1. reaction Ru(MeCp)2* → Ru(MeCp)* + (MeCp)* on Ru(0001) precovered with 7.5 O per nm², slab cell with a surface area of 1.59 nm²: RPBE//rev-vdW-DF2 (remark: DFT didn't follow the whole path; the reactant is unbound in this method, so this means little) activation energy from the adsorbed reactant 2.06 eV